Computed values

formula; symmetry; functional; result; measured
ZnSiO3; R32; GGA-PBE; electron effective mass 0.32 m_e; -
β-GaS; P63/mmc; HSE06; calculated smallest direct gap 2.591 eV; smallest direct gap 2.8 eV (298 K, approximate one-photon absorption edge)